First-principles data

With PET-OMAD-S (machine-learned potential), we obtain for CuIr (P6̄m2) an incompressibility of 250 GPa.